| Crystal | Space group | Method | Remark | Result |
|---|---|---|---|---|
| Cu2C | Pnnm | PET-MAD-S 1.6 (machine-learned potential) | doubtful: it relaxed to a cell whose proportions differ from the given one's by over 8% | formation energy 0.79 eV/atom |
| Ge4SSeTe2 | C2/m | HSE06 | - | computed smallest direct gap 0.285 eV |